Simulation summary

## hexagonal vanadium niobium nitride (VNb2N3) (P-6m2)
SevenNet-0 (machine-learned potential) results
enthalpy of formation: -0.90 eV/atom